| Compound | Symmetry | Method | Bulk modulus K [GPa] |
|---|---|---|---|
| CuY3N | Pm-3m | r2SCAN meta-GGA | 88 |
| monoclinic ordered Mg2Pd3Sb0.5As0.5 | C2/m | SevenNet-l3i5 (machine-learned potential) | 87 |
| orthorhombic intermetallic FeAu5 | Cmmm | PET-OMat-S (machine-learned potential) | 133 |
| tetragonal intermetallic LaScPd2 | P4/mmm | MACE-MPA-0 (machine-learned potential) | 72 |
| hexagonal TiNiC (titanium nickel carbide) | P-62m | DFT (PBEsol) | 279 |
| tetragonal ordered HfSn0.5Si0.5O4 | I-4m2 | DFT (PBEsol) | 212 |
| Ba2NiPt2 | P-3m1 | HISS | 28 |
| orthorhombic Ta3AsP2 | Fdd2 | GAM | 209 |
| orthorhombic intermetallic YNi4Sn | Cmmm | HSE06 hybrid DFT | 140 |
| monoclinic PbCd4S3Se2 | C2/m | PET-OMat-S (machine-learned potential) | 57 |
| monoclinic ordered GaSbSe0.5S0.5Te2 | P2/m | HSE06+D3(BJ) | 43 |
| Ba2PbSrO4 | Cmmm | DFT (PBEsol) | 86 |
| orthorhombic Sc4BiAs2Te | Cmmm | PET-MAD-S 1.6 (machine-learned potential) | 71 |
| cubic La2CuGe (lanthanum copper germanide) | Fm-3m | SevenNet-l3i5 (machine-learned potential) | 60 |
| orthorhombic ordered CsPbICl1.5Br0.5 | Amm2 | DFT (PBEsol) | 19 |
| monoclinic LaAl2In3Te6 (lanthanum aluminum indium telluride) | Cm | PET-OMat-S (machine-learned potential) | 28 |